Simulation summary

| Compound | Symmetry | Case | Theory | Remark | Result |
|---|---|---|---|---|---|
| α-cristobalite SiO₂(101) with 4.9 single Si-OH groups per nm² | - | reaction O-H* + SiMe3(NC4H8) → O-SiMe3* + pyrrolidine (first ligand exchange), 1.63 nm² simulation cell | RPBE//r²SCAN+rVV10 | not checked against measurements; the by-product is still bonded | product-complex energy relative to the separated reactants (products adsorbed, not yet desorbed) 0.73 eV |
| Ag₂Sr | No. 74 | relaxed using the r2SCAN functional, a the shortest axis and c the longest | LAK | - | ρλ along the a axis at constant λ 15.8 ×10⁻¹⁶ Ω m²; ρ₀λ product along b (constant mean free path approximation) 22.8 ×10⁻¹⁶ Ω m²; c-axis ρ₀λ figure of merit in the constant-mean-free-path approximation 19.1 ×10⁻¹⁶ Ω m²; resistivity-mean free path product ρλ in the constant-λ approximation (from the orientationally averaged conductivity) 18.8 ×10⁻¹⁶ Ω m² |
| Cl⁻ formation from gaseous ZrCl(OH) by electron-induced ion-pair dissociation, leaving Zr(OH)⁺ | - | - | CCSD(T)//ωB97X-D3(BJ) | not checked against measurements; a ground state's spin is unsure | thermochemical threshold at 0 K 7.86 eV |
| C | Fd-3m | Ru on C's site, in its lowest form at each charge | DFT-r2SCAN | - | V_rel (q = -1, EF = VBM) 13.1 Å^3; relaxation volume in charge state -1 with the Fermi level at the conduction band minimum 12.3 Å^3; sensitivity of the defect formation energy to biaxial tensile strain in the (001) plane, charge state -1, electron chemical potential at the VBM -657 meV/%; rate of change of the formation energy with uniaxial-stress tensile strain along [110], q = -1, Fermi energy at the valence band edge, lowest value over orientations -348 meV/%; max ∂E_form/∂ε for [110] uniaxial stress, tension positive, maximum taken over orientations, charge state q = -1, εF = VBM -300 meV/% |
| W-for-Si substitution at the (103)[010] symmetric tilt grain boundary in WSi₂ with the C11b structure | - | a single antisite in a boundary cell of area 1.00 nm² | DFT-r2SCAN | not checked against measurements | embrittling potency per antisite atom in the Rice-Wang model, in the sign convention negative = embrittler and positive = cohesion enhancer, for the most stable site on either fracture surface -0.81 eV; ΔW_sep/A, antisite atom at its most stable site on either fracture surface -0.13 J/m^2; fracture-surface segregation energy of an antisite atom in WSi₂, from a bulk substitutional site to its most stable site on either fracture surface, negative if bound -2.77 eV |
| NiMoP | No. 189 | r2SCAN lattice parameters and atomic positions | r²SCAN with spin–orbit coupling + Boltzmann transport with a constant mean free path | the same calculation in r2SCAN missed its lab check | ordinary Hall coefficient for B ∥ a and ωcτ ≪ 1 at 295 K (RH < 0 for electrons) -5.91 ×10⁻¹⁰ m³/C; ordinary weak-field Hall coefficient at 295 K with the field along the c axis (negative for electron-like carriers) -6.08 ×10⁻¹⁰ m³/C; ordinary Hall effect (OHE) coefficient averaged over orientations at 295 K (weak field, negative for electrons) -5.96 ×10⁻¹⁰ m³/C |
| carbon-depositing step CCN* → CN* + C* on mixed nickel/silicon-terminated NiSi(111) | - | - | r²SCAN+rVV10//rev-vdW-DF2 | the same calculation in rev-vdW-DF2 missed its lab check | activation energy (Ea) relative to the adsorbed reactant state 2.31 eV |
| the reaction Ti(CH3)* → Ti* + CH3* on Si-terminated TiSi(210) (axes b < c < a) | - | - | harmonic transition-state theory on rev-vdW-DF2 | this method missed its lab check on barriers | log10(kf/s⁻¹) at 200 °C 1.9; log10(kf/s⁻¹) at 300 °C 3.9; log10(kf/s⁻¹) at 400 °C 5.3; base-10 logarithm of the per-site reverse rate constant in s⁻¹ at 300 °C and unit coverages 10.7 |
| vacuum-separated HfO₂ (100) slab containing 6 cation planes and constructed from the non-centrosymmetric orthorhombic structure (space group Pca2_1) | - | polar axis along c, under +3% biaxial strain, clean surfaces | r²SCAN+rVV10 | this method missed its lab check; it may have no barrier to the lower form; only metastable | percent change in the distance between cation planes 1 and 2 with respect to the bulk (counting inward from each surface and averaging the two) 6.4 %; percent change in the distance between cation planes 2 and 3 with respect to the bulk (counting inward from each surface and averaging the two) 0.7 %; percent change in the distance between cation planes 3 and 4 with respect to the bulk (counting inward from each surface and averaging the two) 1.5 % |
| borosilicate glass (BSG) with 4 B atoms per 15 Si atoms (Si₃₀B₈O₇₂ cell) | - | reaction B-O + H2O → B-OH + H-O of one molecule with one B-O bond, 3-bond average, typical sites | r²SCAN+rVV10 | this method missed its lab check on reaction energies; the glass is a bond-switching model | ΔE_rxn (vs. free molecule + empty glass, negative = favourable) -0.29 eV |
| h-BN on monolayer WSe2 | - | N atom (bonded to 3 B at 1.44 Å; 5.1 Å into the h-BN from the interface) in a stack | HSE06 on HSE06+D3(BJ) geometries | one small model of the interface | IAO partial charge on N in the ground state -0.46 e |
| tetragonal (P42/nmc) HfO₂:Ba with Ba at a cation-site fraction of 3.12% and compensating V_O at an O-site fraction of 1.56% | - | epitaxially strained to the (111) plane of the polar phase at -1% biaxial strain, in its own lowest-energy orientation, single Hf₃₁BaO₆₃ SQS | HSE06 on r²SCAN+rVV10 geometries | not checked against measurements; the tetragonal cell is distorted, and is tetragonal only on average | HOMO offset relative to the polar Pca2_1 film, with levels aligned at the anions -0.05 eV; CBM relative to the polar Pca21 film's CBM, anion-aligned 0.40 eV |
| Al₃Os₂ | No. 139 | V_OsV_Al | RPBE | not checked against measurements; uses lower magnetic states in which it wasn't relaxed | complex binding energy (isolated defects minus complex) for Al vacancy and Os vacancy 0.82 eV |
| N-doped Σ9 (221)[11̄0] symmetric tilt grain boundary of fcc Rh | - | areal solute density 1/0.87 nm⁻² | DFT-PBEsol | only its sign in r2SCAN was checked against measurements | ΔW_sep per solute atom (Rice-Wang), solute at the most stable site of either fracture surface, negative for embrittlement -1.03 eV |
| transition state of the gas-phase reaction MoH2Cp2 + Si(NH2)4 → MoH(NH2)Cp2 + SiH(NH2)3 | - | singlet path; second reactant: a molecular model of an amino group; surface modeled: silicon nitride | ωB97X-D3(BJ) | - | length of the forming Si–H bond 1.65 Å; Mayer bond order of the developing silicon–hydrogen bond 0.63 |
| pristine Co(0001) | - | tricarbonyl(trimethylenemethane)ruthenium adsorbed on a full inhibitor layer of acetic acid (bound by AcOH → C2H3O2* + ½ H2; 6.8 per nm²), less one molecule per cell,, at a gas pressure of 10 Pa, in a 1.47 nm² simulation cell | transition-state theory on rev-vdW-DF2//r²SCAN+rVV10 | not checked against measurements; with estimated vibrations | log10 θ_mol,eq (fractional, non-reactive) at 250 °C -8.7 |
| product complex of the vapor-phase ligand redistribution WF₆ + Al(CH₃)₃ → W(CH₃)F₅ + Al(CH₃)₂F | - | singlet state | ωB97M-V//ωB97X-D3(BJ) | not checked against measurements | 298 K enthalpy referenced to the isolated reactants -144.4 kJ/mol |
| amorphous Al2O3 with 7.2 OH per nm² | - | reaction O-H* + SiMe2(nBu)(NMe2) → O-SiMe2(nBu)* + HNMe2 (SiMe2(nBu)(NMe2) = butyl(dimethylamino)dimethylsilane), 2.22 nm² cell, gas at 10 Pa | transition-state theory on optB88-vdW//r²SCAN+rVV10 | r2SCAN+rVV10 missed its lab check on sticking probabilities; a lower path may exist; one patch of a glass that a learned potential made; the slab has a lower form | kB T² d ln k/dT for the reaction from the adsorbed state at 250 °C 1.02 eV; decadic logarithm of the rate coefficient in s⁻¹ for reaction out of the adsorbed state at 250 °C 2.4; decadic logarithm of the reverse reaction rate constant, k in s⁻¹, at 250 °C -2.4; log10 of the reactive sticking probability at 250 °C -4.8 |
| dissociative electron ionisation of an isolated CF₃CH₂I molecule into CF₃CHI⁺, atomic hydrogen and 2 outgoing electrons | - | parent molecule: 1,1,1-trifluoro-2-iodoethane | PBE0-D3(BJ)//ωB97X-D3(BJ) | - | thermochemical threshold at 0 K 13.04 eV |
| reaction Ta((CH3)3CN)(N(CH3)2)N* → Ta((CH3)3CN)(N(CH3)2)* + N* on N-terminated ε-TaN(10-11) | - | - | harmonic transition-state theory on r²SCAN+rVV10//rev-vdW-DF2 | the same calculation in rev-vdW-DF2 missed its lab check on barriers | log10(kf/s⁻¹) at 200 °C -1.7; log10(kf/s⁻¹) at 300 °C 0.9; log10(kf/s⁻¹) at 400 °C 2.7; base-10 logarithm of the per-site reverse rate constant in s⁻¹ at 300 °C and unit coverages 7.3 |
| bixbyite In2O3 | Ia-3 | Ru on In's site, on the 8a site with 6 O neighbours at a mean 2.18 Å | DD-RSH-CAM | less sure for a partly filled d or f shell; the host's gap may be too wide | double donor level (+/2+) above Ev 1.99 eV; double donor level (+/2+) below Ec 1.69 eV; donor level (0/+) above Ev 3.09 eV; donor level (0/+) below Ec 0.59 eV |
| Co₂HfSi₂ | No. 139 | - | r²SCAN + Boltzmann transport with electron-phonon scattering | this method missed its lab check on Hall coefficients for a constant mean free path | ordinary Hall coefficient for B ∥ a and ωcτ ≪ 1 at 295 K (RH < 0 for electrons) 1.78 ×10⁻¹⁰ m³/C; ordinary weak-field Hall coefficient at 295 K with the field along the c axis (negative for electron-like carriers) 2.34 ×10⁻¹⁰ m³/C; ordinary Hall effect (OHE) coefficient averaged over orientations at 295 K (weak field, negative for electrons) 1.97 ×10⁻¹⁰ m³/C; phonon-limited Hall mobility at 295 K from direction-averaged transport coefficients 16 cm2/V·s |
| amorphous In-Ga-Zn oxide (In:Ga:Zn = 1:4:1) | - | Zn atom (bonded to 4 O; 2.61 Å from the defect) at an O vacancy holding two H (charge +2; as one H on metal and a hydroxyl; the missing O was bonded to 3 Ga; nearest metals Ga at 1.8 Å, Ga at 2.4 Å, Ga at 2.8 Å, Ga at 2.9 Å and Ga at 3.1 Å) | DFT-r2SCAN | not checked against measurements; a learned potential made the glass; without the cell's charged background, about 0.2 eV higher per unit of positive charge; with the core hole its sign may differ | Zn 1s binding energy shift in the initial-state approximation, relative to the Zn mean in the pristine film 0.22 eV; Zn 1s binding energy shift without final-state effects, relative to the same atom in the absence of the defect 0.01 eV |
| parallel bilayer of boron phosphide on WS2 sliding from AbA Bc to AbA Ca stacking | - | bottom-up stacking notation, uppercase anions, strained into a commensurate 1×1 cell | rev-vdW-DF2 | not checked against measurements; only one of the two stackings is stable, so it can't switch | change in the electrostatic potential step (top vacuum minus bottom vacuum) -18.7 mV; switchable out-of-plane polarization P_2D (half the absolute change in dipole per area) 0.083 pC/m |
| reaction of the HF₂⁻ anion with Si(OH)F₂–OSiH₃ (model compound for SiO₂) that cleaves the Si–O linkage in water | - | associative pathway, 6 additional explicit waters, etchant concentration 1 mol/L | r²SCAN-D4/SMD//B3LYP-D4 | this method missed its lab check | Gibbs free energy barrier at 25 °C (largest rise from the reactants or any preceding minimum, including off-path minima) 28.2 kJ/mol; log10(k_Eyring/s⁻¹) per bond at 25 °C with 1 mol/L etchant 7.9 |
| Mg₃La | No. 225 | r2SCAN lattice parameters and atomic positions | r²SCAN + Boltzmann transport with a constant mean free path | this method missed its lab check | 1/(e·abs(mean RH)) at 295 K 3.10 ×10²² cm⁻³; Hall-effect mobility at 295 K per nm of carrier mean free path 1.15 cm2/V·s |
| amorphous 1:2:1 indium-gallium-zinc oxide | - | O atom (of a hydroxyl; neighbours Ga at 1.87 Å (which has 4 O), In at 2.13 Å (5 O); H at 1.001 Å; 1.0 Å from the defect) at interstitial H (charge +1; as a hydroxyl; nearest metals In at 2.5 Å, Ga at 2.5 Å, In at 2.6 Å, Ga at 3.0 Å and Ga at 3.0 Å) | LAK on r²SCAN geometries | such values missed their lab check; a learned potential made the glass; includes a lasting rearrangement of the glass | NQCC C_Q for ¹⁷O 6.87 MHz; EFG asymmetry parameter η 0.57 |
| the gas-phase silylation Cu(P(CH3)3)Cp + SiH4 → Cu(P(CH3)3)(SiH3) + CpH | - | - | ωB97X-D3(BJ) | - | Δ‡S at 298 K and 1 bar (singlet PES, referenced to separated reactants) -140.0 J/(mol K); ZPVE term in the enthalpy barrier for the singlet channel with respect to infinitely separated reactants -3.7 kJ/mol |
| amorphous 3:1:2 indium-gallium-zinc oxide | - | O atom (bonded to 1 In, 1 Ga and 2 Zn; 3.49 Å from the defect) at interstitial H (charge -1; as H on metal; nearest metals Ga at 1.6 Å, In at 2.2 Å, Zn at 3.2 Å, Zn at 3.3 Å and Zn at 3.3 Å) | DFT-r2SCAN | such values missed their lab check; a learned potential made the glass; usually not the lowest form at this charge | NQCC C_Q for ¹⁷O 2.83 MHz; EFG asymmetry parameter η 0.38 |
| gas-phase dissociative ionization e⁻ + ZnMe(nBu) → Zn(nBu) + CH3⁺ + 2 e⁻ | - | - | CCSD(T)//ωB97X-D3(BJ) | not checked against measurements | thermochemical threshold at 0 K 12.98 eV |
| Ge–Si bond oxidation by aqueous H₂O₂/NH₃ in the GeH₂(SiH₃)-SiH₃ cluster model of SiGe | - | 3 extra waters included explicitly, relative to the preassociated etchant at 1 M, multistep oxidation path | LC-ωPBE-D3(BJ)/SMD//B3LYP-D4 | this method missed its lab check; the vibrations don't confirm a saddle; ωB97M-V's barriers for Ge and SiGe are far above those from measured etch rates | Δ‡G at 25 °C (greatest increase from the reactants or any preceding local minimum) 102.9 kJ/mol; log10 of the pseudo-first-order Eyring rate constant per bond in s⁻¹ at 25 °C and 1 mol/L preassociated etchant -5.2 |
| NbSi₂ | No. 180 | vacancy-mediated Si self-diffusion jump, d = 2.84 Å, Δ(x, y, z) = (0.32, -0.37, 0) in fractional coordinates | PBEsol + a wind-force scattering model | the same calculation in r2SCAN missed its lab check; the calculated sign isn't robust; its sign is often wrong in transition metals | electron-wind coefficient K = Z*_wind ρ for current along the jump (negative for a push along the electron flow) -30 uOhm cm |